RhZnSn (F-43m, no. 216); PBEsol+DMFT; largest lasting moment of a d shell in the paramagnet 0.035 μB; largest instantaneous moment of a d shell 1.069 μB; mass enhancement of the quasiparticles 1.050
V₂Pd₅Rh (I4/mmm, no. 139); PBEsol+DMFT; largest lasting moment of a d shell in the paramagnet 1.179 μB; largest instantaneous moment of a d shell 2.189 μB; mass enhancement of the quasiparticles 1.941
Zr₂TiO (C2/c, no. 15); PBEsol+DMFT; largest lasting moment of a d shell in the paramagnet 0.173 μB; largest instantaneous moment of a d shell 1.610 μB; mass enhancement of the quasiparticles 1.143
NiCuSb2 (P-3m1), +2% biaxial strain in the (11-20) plane; PBEsol+DMFT; largest lasting moment of a d shell in the paramagnet 0.049 μB; largest instantaneous moment of a d shell 0.962 μB; mass enhancement of the quasiparticles 1.097
CaCo₂Si₂ (I4/mmm, no. 139), +2.4% biaxial strain in the (001) plane; PBEsol+DMFT; largest lasting moment of a d shell in the paramagnet 0.135 μB; largest instantaneous moment of a d shell 1.363 μB; mass enhancement of the quasiparticles 1.276
CaNi₄O₈ (R-3m, no. 166); PBEsol+DMFT; largest lasting moment of a d shell in the paramagnet 1.732 μB; largest instantaneous moment of a d shell 1.811 μB
MoAl₃ (P4/mmm, no. 123); PBEsol+DMFT; largest lasting moment of a d shell in the paramagnet 0.141 μB; largest instantaneous moment of a d shell 1.735 μB; mass enhancement of the quasiparticles 1.079
NbNi (Pmma, no. 51); PBEsol+DMFT; largest lasting moment of a d shell in the paramagnet 0.168 μB; largest instantaneous moment of a d shell 1.758 μB; mass enhancement of the quasiparticles 1.281
Zr₂VB₄ (Immm, no. 71), -2.4% biaxial strain in the (001) plane; PBEsol+DMFT; largest lasting moment of a d shell in the paramagnet 0.142 μB; largest instantaneous moment of a d shell 1.776 μB; mass enhancement of the quasiparticles 1.056
Heusler TiFe₂Sn; PBEsol+DMFT; largest lasting moment of a d shell in the paramagnet 0.159 μB; largest instantaneous moment of a d shell 1.686 μB; mass enhancement of the quasiparticles 1.536
Mn₂CoIn (F-43m, no. 216); PBEsol+DMFT (remark: not the ground state); largest lasting moment of a d shell in the paramagnet 3.589 μB; largest instantaneous moment of a d shell 3.739 μB
RuAsSe (P21/c); PBEsol+DMFT; largest lasting moment of a d shell in the paramagnet 0.000 μB; largest instantaneous moment of a d shell 1.433 μB
TiSnS₄ (P3m1, no. 156), -2% biaxial strain in the (0001) plane; PBEsol+DMFT; largest lasting moment of a d shell in the paramagnet 0.045 μB; largest instantaneous moment of a d shell 1.431 μB
Fe3Pt3Sb2As (P-6); PBEsol+DMFT; largest lasting moment of a d shell in the paramagnet 2.488 μB; largest instantaneous moment of a d shell 2.692 μB
BeAg2TiS4 (I-42m); PBEsol+DMFT; largest lasting moment of a d shell in the paramagnet 0.030 μB; largest instantaneous moment of a d shell 1.468 μB
AgNi₂VS₄ (P-42m, no. 111), +2.4% uniaxial strain along [110], other dimensions held; PBEsol+DMFT; largest lasting moment of a d shell in the paramagnet 0.474 μB; largest instantaneous moment of a d shell 1.763 μB; mass enhancement of the quasiparticles 2.050
Ni₃PdC (Pm-3m, no. 221); PBEsol+DMFT; largest lasting moment of a d shell in the paramagnet 0.192 μB; largest instantaneous moment of a d shell 1.073 μB; mass enhancement of the quasiparticles 1.566
Mo₂Pt₂Se₇Te (P3m1, no. 156), on the lattice of Zr2Pt2Se7Te; PBEsol+DMFT; largest lasting moment of a d shell in the paramagnet 1.546 μB; largest instantaneous moment of a d shell 2.325 μB; mass enhancement of the quasiparticles 2.483
HfRhCuZn (I-4m2, no. 119); PBEsol+DMFT; largest lasting moment of a d shell in the paramagnet 0.032 μB; largest instantaneous moment of a d shell 1.161 μB; mass enhancement of the quasiparticles 1.025
Y₂Ni₂Ga (Immm, no. 71); PBEsol+DMFT; largest lasting moment of a d shell in the paramagnet 0.049 μB; largest instantaneous moment of a d shell 1.011 μB; mass enhancement of the quasiparticles 1.157
TaHfV2N4 (Pmm2); PBEsol+DMFT; largest lasting moment of a d shell in the paramagnet 0.393 μB; largest instantaneous moment of a d shell 1.729 μB; mass enhancement of the quasiparticles 1.321
PdNi₄Zn₅ (P4/mmm, no. 123); PBEsol+DMFT; largest lasting moment of a d shell in the paramagnet 0.058 μB; largest instantaneous moment of a d shell 0.898 μB; mass enhancement of the quasiparticles 1.232
D022 VAl3 (I4/mmm), +6.75% shear strain between [100] and [001]; PBEsol+DMFT; largest lasting moment of a d shell in the paramagnet 0.146 μB; largest instantaneous moment of a d shell 1.849 μB; mass enhancement of the quasiparticles 1.255
V₃CuN (Pm-3m, no. 221); PBEsol+DMFT; largest lasting moment of a d shell in the paramagnet 0.383 μB; largest instantaneous moment of a d shell 1.913 μB; mass enhancement of the quasiparticles 1.483